First-principles data

Within r2SCAN meta-GGA, LaAmZr2O7 (Imma) is found to have a formation energy of -3.67 eV atom⁻¹. AgAuTa2S4 (P-3m1) was studied in r2SCAN meta-GGA, where its formation energy equals -0.90 eV atom⁻¹. ScNi12 (I4/mmm) was studied in r2SCAN meta-GGA, where its formation energy equals -0.07 eV atom⁻¹. Within r2SCAN meta-GGA, Ti4ZnSnC2 (P-6m2) is found to have a formation energy of -0.71 eV atom⁻¹. RbK2In3I6 (C2/m) was studied in r2SCAN+rVV10, where its formation energy equals -1.06 eV atom⁻¹. Ca6Au5 (Immm) was studied in r2SCAN meta-GGA, where its formation energy equals -0.75 eV atom⁻¹. NbRh5 (Cmmm) was studied in r2SCAN meta-GGA, where its formation energy equals -0.38 eV atom⁻¹. NiRuRh2 (P4/mmm) was studied in r2SCAN meta-GGA, where its formation energy equals 0.04 eV atom⁻¹. Cs4SeF2 (Cmcm) was studied in r2SCAN+rVV10, where its formation energy equals -2.19 eV atom⁻¹. Within r2SCAN+rVV10, Sr8Ga2O (C2/m) is found to have a formation energy of -0.65 eV atom⁻¹. In2RhS4 (Imma) was studied in r2SCAN meta-GGA, where its formation energy equals -0.67 eV atom⁻¹. Fe2IrPd (P4/mmm) was studied in r2SCAN meta-GGA, where its formation energy equals -0.16 eV atom⁻¹. Within r2SCAN meta-GGA, Sc2Zr3Ru2 (C2/m) is found to have a formation energy of -0.35 eV atom⁻¹. Sr2CuTaO6 (Fm-3m) was studied in r2SCAN meta-GGA, where its formation energy equals -2.63 eV atom⁻¹. C14H18Cl2N2Pd (P-1) was studied in r2SCAN+rVV10, where its formation energy equals -0.17 eV atom⁻¹. Within r2SCAN meta-GGA, Y3Ag4AsS8 (R-3m) is found to have a formation energy of -1.15 eV atom⁻¹.